Simulation summary

Crystal	Symmetry	Functional	Volume per atom [Å³ per atom]
cubic LaRh₄Hg	F4̄3m	revTPSS	17.5